Q: What does r²SCAN give for Ti3CoB2 [Pmm2]?
A: The ΔHf is -0.7 eV atom⁻¹.

Q: What does r²SCAN give for LuZr4Ga3 [Cmcm]?
A: The ΔHf is -0.6 eV atom⁻¹.